Computed values

Formula; Space group; System; Functional; Remark; Result
dissociation of adsorbed MoO2Cl2 into adsorbed MoO2Cl and Cl on H-covered, Si-terminated tetragonal MoSi2(112) (7.3 H nm⁻²); -; slab cell with a surface area of 1.24 nm²; harmonic transition-state theory on RPBE//rev-vdW-DF2; "the surface itself rearranges; the layer rearranges into a higher form than its reference, and a lower one may exist; an adsorbed state may be short-lived; it may split as it lands; may be too fast, as any rise to the separated fragments isn't counted"; "log10(kf/s⁻¹) at 200 °C 11.2; log10(kf/s⁻¹) at 300 °C 11.5; log10(kf/s⁻¹) at 400 °C 11.7"
Ag; Fm-3m; Ir on Ag's site at the 1/2⟨110⟩ edge dislocation, Burgers vector 1/2⟨110⟩, line along ⟨112⟩, glide plane (111), one defect per 9.9 Å of line; DFT-PBEsol; the same calculation in r2SCAN missed its lab check; binding energy to the dislocation (positive = attractive) 0.05 eV
periclase (MgO); -; N_O-Na_Mg complex, charge 0, spin 1, about C2v symmetry, nucleus: O with 6 Mg at 2.09 to 2.13 Å, 2.92 Å from the atom with the most spin, mean of 4 alike; DFT-HSE06; -; "¹⁷O principal hyperfine coupling constant (smallest in magnitude) 0.56 MHz; intermediate-magnitude principal value of the ¹⁷O hyperfine tensor 0.59 MHz; oxygen-17 hyperfine interaction tensor eigenvalue farthest from zero -9.18 MHz; core spin-polarisation contribution to A_iso(¹⁷O) 2.47 MHz"
clean Ge(111)-2x2, adatom model; -; "reaction SbCl3(g) → SbCl2* + Cl* (dissociative adsorption; SbCl2 goes to the Ge rest atom and Cl to the Ge adatom) at an adatom and the nearest rest atom (bare Ge and bare Ge), in-plane supercell area 1.66 nm²"; rev-vdW-DF2//r2SCAN+rVV10; not checked against measurements; "E_ads before reaction (negative = bound) -0.74 eV; reaction energy relative to the separated reactants -1.38 eV"
surface reaction N2H4(ads) → 2 NH2(ads) on Ir(211) with 1.6 preadsorbed Cp ligands per nm²; -; slab cell with a surface area of 1.82 nm²; RPBE//rev-vdW-DF2; not checked against measurements; reaction energy relative to isolated adsorbed species, without coadsorbate interactions -2.51 eV
gaseous RuMe(CO); -; name: carbonyl(methyl)ruthenium; B2GP-PLYP-D3(BJ)//ωB97X-D3(BJ); "not checked against measurements; this method's vertical and adiabatic electronic energies are in an impossible order, so at least one is poor"; vertical electron affinity 1.29 eV
Pb-doped Ge (Fd-3m, 3.4×10²⁰ cm⁻³, 0.781 at.% substitutional Pb); -; neutral dopants in a periodic supercell, undoped r2SCAN lattice parameters, without SOC, CBM taken at L; TASK on r2SCAN geometries; not checked against measurements; "EV(doped) − EV(undoped) with the host cores aligned 0.026 eV; Bloch spectral weight of the VB edge 98 %; lead character of the valence band edge 1.6 %; ΔE_CBM (doped minus undoped, host cores aligned) 0.000 eV; CBM spectral weight 99 %; Pb contribution to the conduction band minimum 0.8 %"
one adsorbed O atom on an Rh(111) substrate; -; -; RPBE; not checked against measurements; Eb of the adatom relative to the free atom (negative = bound) -4.634 eV
zinc-blende GaAs; F-43m; Ga on As's site next to Ga on As's site, charge -2; DFT-r2SCAN; "such values missed their lab check; one k-point can split like atoms by about 0.3 eV"; "initial-state As 3d core-level shift (CLS) in binding energy vs. pristine bulk, mean over 2 atoms 3.5 Å from the defect centre -0.69 eV; defect-induced change in the 3d binding energy of one arsenic atom 4.5 Å from the center of the defect (initial-state model, relative to the perfect crystal) -0.48 eV; initial-state As 3d core-level shift (CLS) in binding energy vs. pristine bulk, mean over 4 atoms 5.2 Å from the defect centre -0.45 eV"
rhombohedral ZnInGaO4; R3m, #160; vanadium-for-Ga substitution, ordered model, q = +2, n_def = 1×10²⁰ cm⁻³, T = 300 K, BTE-RTA without phonon-carrier scattering; HSE06 (partly with r2SCAN force constants) + T-matrix and Boltzmann transport; "the same calculation in r2SCAN missed its lab check on dopants that give free carriers; the defect's scattering is probably a little low; the real, disordered material conducts heat much less well"; phonon MFP Λ at κ_cum/κL = 50% 170 nm
a-Ga-Zn-O (cation ratio Ga:Zn = 1:2); -; "O atom (neighbours Ga at 1.81 Å (which has 4 O), Zn at 1.90 Å (4 O), Zn at 1.93 Å (4 O); 3.19 Å from the defect) at an O vacancy holding one H (charge 0; as H on metal; the missing O was bonded to 2 Ga and 1 Zn; nearest metals Ga at 1.7 Å, Ga at 2.0 Å, Zn at 2.1 Å, Zn at 2.5 Å and Zn at 3.4 Å)"; HSE06 on r2SCAN geometries; "a learned potential made the glass; this form is never the stable one in HSE06"; "local s spin magnetization inside the PAW sphere 0.008 electrons; spin-up minus spin-down p occupancy of the atom's PAW sphere 0.044 electrons"
4H-SiC; P63mc; interstitial Ru, 4H polytype, charge +1, spin 1/2, about Cs symmetry, nucleus: Ru with 6 Si at 2.14 to 2.63 Å and 6 C at 2.19 to 2.35 Å, part of the defect and with the most spin; PBEsol on HSE06 geometries; not checked against measurements; e²Qq/h for ¹⁰¹Ru -69.5 MHz
a-In-Zn-O (cation ratio In:Zn = 1:5); -; "O atom (bonded to 1 In and 3 Zn; 3.62 Å from the defect) at interstitial H (charge -1; as a hydroxyl; nearest metals Zn at 2.4 Å, Zn at 2.6 Å, Zn at 2.7 Å, Zn at 2.9 Å and Zn at 3.0 Å)"; DFT-r2SCAN; "such values missed their lab check; a learned potential made the glass; it may ionize in a larger cell; metals trap two of the electrons, and in HSE06 such forms are almost never as stable as charge +1"; "C_Q (e²qQ/h) of ¹⁷O 3.28 MHz; electric field gradient asymmetry parameter 0.51"
hexagonal TiB2; P6/mmm, #191; germanium impurity atoms dissolved, element-rich limits at μi = μi(pure element) or where a vacancy formation energy reaches zero, other compounds neglected; RPBE on r2SCAN geometries; "not checked against measurements; may not be converged with the cell's size; this route is in doubt"; "activation energy for interstitial diffusion at equilibrium under Ti-rich conditions, referenced to the most stable site 10.12 eV; activation energy for interstitial diffusion at equilibrium under B-rich conditions, referenced to the most stable site 9.20 eV"
β-Si3N4; P63/m, #176; Al_Si-C_Si complex, overall spin moment 2 μB when the defect charge is +1, 1 μB when it is 0; DFT-r2SCAN; "the same atoms are lower as another defect; one charge would lose its carrier to a band; from an extrapolated curve; such barriers missed their lab check, and real ones can be far lower"; "classical hole capture barrier at charge 0 from the configuration coordinate diagram 0.35 eV; Marcus hole-capture barrier, q = 0 0.36 eV"
the gas-phase protolysis Mo(OH)2Cl3 + H2O → Mo(OH)3Cl2 + HCl; -; -; ωB97M-V//ωB97X-D3(BJ); -; "Eckart tunneling coefficient of the highest-lying transition state at 100 °C 1.1; Eckart tunneling coefficient of the highest-lying transition state at 200 °C 1.1; Eckart tunneling coefficient of the highest-lying transition state at 300 °C 1.1; Eckart tunneling coefficient of the highest-lying transition state at 400 °C 1"
a Si vacancy near the interface of nitrided SiO2 on the polar faces of 4H-SiC; -; 0.6 Å into the 4H-SiC from interface 1, the Si face, (0001), of 4H-SiC against nitrided SiO2, at a site bonded to 3 C + 1 N; DFT-HSE06; "one site in one model; a metastable level; the defect moves or rebonds away from this site; a broken-symmetry spin state; this method missed its lab check"; "thermodynamic transition level ε(+1/-1) relative to the 4H-SiC valence band maximum 2.05 eV; thermodynamic transition level ε(0/-1) relative to the 4H-SiC valence band maximum 2.27 eV; energy of the 4H-SiC CBM above the 0/-1 transition level 0.86 eV; 0/-1 CTL referenced to the VBM of amorphous SiO2 4.83 eV; trap level (0/-1) below EC of a-SiO2 2.64 eV"
the gas-phase dissociation TeMePh → TePh + CH3; -; -; r2SCAN-D4//ωB97X-D3(BJ); not checked against measurements; dissociation energy at 0 K 1.97 eV
antipolar orthorhombic Pbca HfO2 with a scandium cation fraction of 6.25% and a compensating oxygen-vacancy concentration of 1.56% of O sites; -; film constrained in plane to the (111) net of the polar phase, biaxially strained by +2%, own lowest-energy orientation, alloy modeled by one Hf30Sc2O63 SQS; DFT (LDA); not checked against measurements; "min(apc, bpc, cpc) 5.005 Å; middle pseudocubic lattice parameter 5.041 Å; longest pseudocubic lattice constant 5.223 Å"
gaseous Fe(CO)4(NMe3); -; name: tetracarbonyl(trimethylamine)iron; ωB97M-V//ωB97X-D3(BJ); -; "Fe 3d AO contribution to the excess-electron MO (fragmented anion) 51 %; C 2p AO contribution to the excess-electron MO (fragmented anion) 26 %; O 2p AO contribution to the excess-electron MO (fragmented anion) 17 %; root-mean-square radius of the orbital occupied by the excess electron in the dissociated anion 1.6 Å"
second transition state for hydrolysis of the Si–O bond in the SiO2 cluster model Si(OSiH3)(OH)2-OH in water; -; "3 further explicit waters, in pure water, associative path; at this point: 2 H transfers"; ωB97M-V/SMD//B3LYP-D4; -; "Si(central)–O(leaving) Wiberg index 0.64; IAO partial charge of the central Si 1.86 e; partial charge on the leaving oxygen from intrinsic atomic orbital analysis -0.88 e"
bare GaN(10-10); -; "C atom (in C4H10AlO; bonded to 3 H and C; one of 2 alike) of reacted AlMe2(OiPr) (split into C4H10AlO (on Ga and N) and CH3 (on Ga)), coverage 1.01 per nm²"; r2SCAN ΔSCF on r2SCAN+rVV10 geometries; "not checked against measurements; other products may be lower"; "C 1s binding energy shift relative to C bonded to 3 H and C in gas-phase AlMe2(OiPr) -0.57 eV; initial-state part of the C 1s shift (relative to C bonded to 3 H and C in gaseous AlMe2(OiPr)) 0.67 eV; final-state effect on the C 1s binding-energy shift with respect to C bonded to 3 H and C in gaseous dimethylaluminum isopropoxide -1.24 eV"
cubic CoSi2; Fm-3m, #225; point defect Ca_Si, element-rich limits at μi = μi(pure element) or where a vacancy formation energy reaches zero, other compounds neglected; DFT-r2SCAN; not checked against measurements; "defect formation energy of dissolved Ca, Co-rich chemical potentials, bulk Ca reference 2.53 eV; defect formation energy of dissolved Ca, Si-rich chemical potentials, bulk Ca reference 3.15 eV"
bare CaO(100); -; reaction CaCl2* + NH3(g) → CaCl2(NH3)* at a top Ca atom (originally bonded to 5 O), 1.37 nm² cell; ωB97M-V//r2SCAN+rVV10; "not checked against measurements; a state may be metastable"; reaction energy of the ligand's uptake -0.21 eV